Calculated properties

Formula & Symmetry & Case & Functional & Remark & Result & experimental value \\
\hline
W$_2$IrRh & - & (110) thin film, ≈8-Å-thick layer & hybrid DFT (HSE06) & - & near-Fermi-level density of states (DOS, window half-width ≈ 0.2 eV) 0.732 states/eV per atom & - \\
cubic barium polonide (110) surface & Fm$\bar{3}$m & 10.0-Å-thick slab & sX-LDA & - & E$_{vac}$ − E$_{VBM}$ 4.3 eV & - \\
orthorhombic Sr$_3$Bi$_2$O (110) surface & Cmcm & 7.5-Å-thick slab & DFT (r2SCAN) & - & mean nearest-neighbour distance 2.610 Å; height difference between the highest and lowest nuclei in the film 6.783 Å; shortest interatomic distance d$_{min}$ 2.217 Å & - \\
tetragonal Zr$_2$CoNiSb$_2$ & I$\bar{4}$2d & - & DFT-LDA & - & near-Fermi-level density of states (DOS, window half-width ≈ 0.4 eV) 0.486 states/eV per atom & - \\
cubic calcium metagermanate perovskite & - & - & MACE-MPA-0 (machine-learned potential) & - & longitudinal wave speed c$_L$ in a polycrystal 7.937 km s⁻¹; transverse wave speed c$_T$ in a polycrystalline solid 4.866 km s⁻¹; Debye temperature from elastic constants 722.0 K & CaGeO3 (cubic): transverse speed of sound = 4.59 km/s (polycrystal, sample density 4.87 g/cm3); CaGeO3 (perovskite, Pnma): longitudinal speed of sound = 8.15 km/s (isotropic aggregate value) \\
RbMgAuTe2 & C2/m & neutral Rb-on-Au antisite, 30-atom cell, from the pure elements & DFT (PBEsol) & - & formation energy -1.3 eV & - \\
tetragonal VGeO$_4$ (110) surface & I4$_1$md & 4.4-Å-thick slab & LDA+U & - & E$_{vac}$ − E$_{VBM}$ 6.9 eV & - \\
MgPdF$_4$ & - & (010) thin film, t$_{film}$ ≈ 13 Å, surface ∥ parent {110}_tet, Br replacing the outermost F & DFT (r2SCAN) & - & work function 6.9 eV & - \\
cubic Pt$_7$Ge & Fm$\bar{3}$m & neutral Pt vacancy defect (Vac$_\text{Pt}$) (next to 12 Pt), 32 atoms/cell & DFT (r2SCAN) & - & near-Fermi-level density of states (DOS, window half-width ≈ 0.4 eV) 0.914 states/eV per atom & - \\
VNi2Te3 & P21/m & sheet, 1 layer & SOGGA & - & work function 4.6 eV & - \\
trigonal LaAl$_2$Ge$_2$ & P$\bar{3}$m1 & - & SCAN & - & near-Fermi-level density of states (DOS, window half-width ≈ 0.4 eV) 0.352 states/eV per atom & - \\
monoclinic SrGeP$_2$O$_8$ & C2/c & neutral interstitial H atom (H$_\text{i}$), 48 atoms/cell & vdW-DF & - & net spin magnetisation per cell 1 Bohr magnetons; largest on-site spin moment 0.401 Bohr magnetons & - \\
tetragonal YbNi$_2$P$_2$ (100) surface & I4/mmm & 11.5-Å-thick slab & HISS & doubtful: it includes the strain energy of another functional's geometry & E$_{surf}$ 1.4 J/m^2 & - \\
hexagonal LaRh$_6$Si$_3$Sb & P$\bar{6}$m2 & - & DFT (r2SCAN) & - & near-Fermi-level density of states (DOS, window half-width ≈ 0.4 eV) 0.394 states/eV per atom & - \\
tetragonal MgRh$_2$Ni (100) surface & I$\bar{4}$m2 & 5.6-Å-thick slab & vdW-DF & doubtful & near-Fermi-level density of states (DOS, window half-width ≈ 0.2 eV) 1.403 states/eV per atom & - \\
tetragonal LaCePt$_8$In$_2$ & P$\bar{4}$m2 & - & DFT (PBEsol) & - & near-Fermi-level density of states (DOS, window half-width ≈ 0.4 eV) 0.938 states/eV per atom; energy of mixing ΔE$_{mix}$ (reference states: CePt$_4$In and LaPt$_4$In, both in space group F$\bar{4}$3m) 2.166 meV/atom & - \\
trigonal K$_3$NaP$_2$O$_6$F$_2$ & P$\bar{3}$m1 & neutral interstitial Li atom (Li$_\text{i}$), 28-atom cell, μ$_i$ = μ$_i$(pure element) & DFT (PBEsol) & - & formation energy 1.6 eV & - \\
hexagonal MoCo$_5$ (10$\bar{1}$0) surface & P$\bar{6}$2m & 11.3-Å-thick slab & DFT-LDA & - & net magnetic moment μ 0.7 μB/atom & - \\
Ti2Mo2S7Te & P3m1 & Zr substituting for Ti (3-fold site), 1 in 8 & HSE06+D3(BJ) & - & near-Fermi-level density of states (DOS, window half-width ≈ 0.4 eV) 0.197 states/eV per atom; spin polarization near the Fermi level 28.63 %; net spin magnetisation per cell 3.051 Bohr magnetons; largest on-site spin moment 0.548 Bohr magnetons & - \\
tetragonal MnFeHfSi$_2$ & I$\bar{4}$m2 & - & DFT (PBEsol) & - & compression modulus 191 GPa & - \\
orthorhombic chromia (010) surface & Immm & 7.7-Å-thick slab & hybrid DFT (HSE06) & not the ground state & net magnetic moment μ 1.2 μB/atom & - \\
Pt5Ag6 & - & (100) film, about 9 Å thick ({211} on the underlying cubic axes) & DFT (PBEsol) & - & a-axis lattice constant 2.781 Å; b 6.875 Å; mean nearest-neighbour distance 2.728 Å; thickness between the outermost atoms 8.017 Å & - \\
tetragonal Nb$_6$VPd (100) surface & I4/mmm & 9.1-Å-thick slab & optB88-vdW & - & work function 4.6 eV & - \\
tetragonal TiTa$_2$NbC$_4$ & I$\bar{4}$m2 & - & hybrid DFT (HSE06) & - & calculated E$_g$ 0.0 eV & - \\